DFT results

Crystal; Symmetry; Method; σ_abs/V for a small spherical nanoparticle in water at λ = 400–700 nm [μm²/μm³]; σ_abs/V for a small spherical nanoparticle in water at λ = 700–1350 nm [μm²/μm³]
ordered Mg₂PtIn₀.₅Ga₀.₅; P6̄m2; r²SCAN; 20; 6.4
NbRhGe; P6̄m2; r²SCAN; 8.9; 2.7
Ta₄InSiC₂; P6̄m2; r²SCAN; 13; 4.9
TiNbMoGa; P4mm; r²SCAN; 9.1; 3.1
Cu₂ZrTeSeS; C2/m; r²SCAN; 11; 1.6
ScCu₄Ag; F4̄3m; r²SCAN; 19; 6.1
Sc₃Cu₂Zn; P3̄m1; r²SCAN; 22; 11
LaYSbTe; R3m; r2SCAN+rVV10; 11; 16